Simulation summary

| Formula | Space group | System | Method | Remark | Result |
|---|---|---|---|---|---|
| tetragonal Ti2CuGe | P4/mmm | - | HSEsol | - | density of states within about 0.2 eV of the Fermi level 0.676 states/eV per atom; mean Fermi velocity 3.423 10⁵ m/s |
| orthorhombic CaRhZn | Imma | - | r2SCAN+SOC | - | density of states within about 0.2 eV of the Fermi level 0.469 states/eV per atom |
| orthorhombic Li5AgCu4 | Cmmm | -0.75% uniaxial strain along [100] | PBEsol | - | density of states within about 0.2 eV of the Fermi level 0.315 states/eV per atom |
| cubic ScMn5 | F-43m | - | r²SCAN | not the ground state; doubtful | density of states within about 0.2 eV of the Fermi level 0.730 states/eV per atom; spin polarisation near the Fermi level -27.43 %; largest spin moment on one atom 4.581 μB |
| CuAu2Zn | P4mm | - | PBEsol | - | density of states within about 0.2 eV of the Fermi level 0.268 states/eV per atom; mean Fermi velocity 11.40 10⁵ m/s; elastic constant C11 142.4 GPa; elastic constant C12 152.9 GPa; elastic constant C13 153.5 GPa; elastic constant C33 188.2 GPa |
| rhombohedral ditungsten nitride | R-3m | at 8 GPa | r2SCAN+SOC | - | density of states within about 0.2 eV of the Fermi level 0.525 states/eV per atom; mean Fermi velocity 3.988 10⁵ m/s |
| tetragonal FeCo2Mg4 | I4/mmm | on the lattice of FeCo2Al4 | PBEsol | - | density of states within about 0.2 eV of the Fermi level 0.988 states/eV per atom; spin polarisation near the Fermi level -74.62 %; largest spin moment on one atom 1.659 μB |
| orthorhombic TiAl2 | Cmmm | +2.25% shear strain between [100] and [001] | r²SCAN | - | density of states within about 0.2 eV of the Fermi level 0.403 states/eV per atom; energy relative to the unstrained cell 2.586 meV/atom; shear stress 2.359 GPa |
| Mg2Cu3Ge | R-3m | - | LDA | - | density of states within about 0.2 eV of the Fermi level 0.259 states/eV per atom |
| LaRhNiZn | R3m | - | r2SCAN+SOC | - | density of states within about 0.2 eV of the Fermi level 0.607 states/eV per atom; mean Fermi velocity 4.434 10⁵ m/s |
| VNbW2C2 | Pm | - | r²SCAN | - | density of states within about 0.2 eV of the Fermi level 0.428 states/eV per atom; Drude plasma energy (mean over directions) 5.297 eV; resistivity times mean free path, ρλ (mean over directions) 10.30 10⁻¹⁶ Ω m² |
| tetragonal AgIn2 | P4/mmm | - | optB88-vdW | - | density of states within about 0.2 eV of the Fermi level 0.358 states/eV per atom |
| tetragonal SrPtMg2Si | I4mm | - | r2SCAN+rVV10 | - | density of states within about 0.2 eV of the Fermi level 0.366 states/eV per atom |
| Sc4HfAg | P4/mmm | - | LDA | - | density of states within about 0.2 eV of the Fermi level 1.604 states/eV per atom |
| rhombohedral In5N4P | R3m | -1.5% uniaxial strain along [0001] | optB88-vdW | - | density of states within about 0.2 eV of the Fermi level 0.068 states/eV per atom |
| cubic Ti2RhZn | Fm-3m | on the lattice of Sc2RhZn | r²SCAN | - | density of states within about 0.2 eV of the Fermi level 1.222 states/eV per atom; mean Fermi velocity 2.270 10⁵ m/s |
| orthorhombic Au3Cu5 | Cmmm | +1.2% biaxial strain in the (001) plane | PBEsol | - | density of states within about 0.2 eV of the Fermi level 0.276 states/eV per atom; energy relative to the unstrained cell 1.674 meV/atom; mean in-plane stress, positive in tension 1.517 GPa |
| NbVN | P31m | - | TM | - | density of states within about 0.2 eV of the Fermi level 0.456 states/eV per atom |
| BaCaMg | P4/nmm | - | r2SCAN+SOC | - | density of states within about 0.2 eV of the Fermi level 1.068 states/eV per atom |
| hexagonal SrCu2Al3 | P6/mmm | - | BEEF-vdW | - | density of states within about 0.2 eV of the Fermi level 0.313 states/eV per atom |
| hexagonal ScNb3Zr2 | P-62m | on the lattice of ScHf3Zr2 | r2SCAN+SOC | - | density of states within about 0.2 eV of the Fermi level 1.242 states/eV per atom |
| Zr3Sn | Pmmn | - | r2SCAN+D3(BJ) | - | density of states within about 0.2 eV of the Fermi level 0.759 states/eV per atom |
| cubic LuIrCoIn | F-43m | - | PBEsol | - | density of states within about 0.2 eV of the Fermi level 0.424 states/eV per atom; mean Fermi velocity 3.052 10⁵ m/s; shear modulus (Hill average) 68.12 GPa; Young's modulus (Hill average) 178.9 GPa; elastic constant C11 221.1 GPa; elastic constant C12 128.8 GPa |
| cubic CsTcF6 | Fm-3m | - | PBEsol | - | density of states within about 0.2 eV of the Fermi level 2.083 states/eV per atom; shear modulus (Hill average) 3.50 GPa; Young's modulus (Hill average) 9.46 GPa; elastic constant C11 27.13 GPa; elastic constant C12 2.57 GPa; elastic constant C44 0.95 GPa |
| L21 ScCu2In | - | - | PBEsol | - | density of states within about 0.2 eV of the Fermi level 0.363 states/eV per atom; mean Fermi velocity 6.092 10⁵ m/s; Drude plasma energy (mean over directions) 4.931 eV; resistivity times mean free path, ρλ (mean over directions) 12.96 10⁻¹⁶ Ω m² |
| tetragonal PdAuZn | I4mm | +1.5% biaxial strain in the (001) plane | LDA | - | density of states within about 0.2 eV of the Fermi level 0.331 states/eV per atom; mean Fermi velocity 8.210 10⁵ m/s; energy relative to the unstrained cell 1.246 meV/atom; mean in-plane stress, positive in tension 1.044 GPa |
| rhombohedral TiZr5C3 | R3 | - | HSE06 | - | density of states within about 0.2 eV of the Fermi level 0.371 states/eV per atom |
| orthorhombic BaCaIr2Ge6 | Amm2 | at 9 GPa | HSEsol+SOC | - | density of states within about 0.2 eV of the Fermi level 0.295 states/eV per atom |
| NbWRuC | P-6m2 | - | r²SCAN | - | density of states within about 0.2 eV of the Fermi level 0.543 states/eV per atom |
| rhombohedral BaAgCuSi | R3m | - | HSE06 | - | density of states within about 0.2 eV of the Fermi level 0.292 states/eV per atom; mean Fermi velocity 7.188 10⁵ m/s |
| VFe3Se4 | P-43m | - | mBEEF | doubtful | density of states within about 0.2 eV of the Fermi level 0.338 states/eV per atom; spin polarisation near the Fermi level -100 %; largest spin moment on one atom 3.298 μB |
| SrPdAl3 | I4mm | - | HISS | - | density of states within about 0.2 eV of the Fermi level 0.331 states/eV per atom |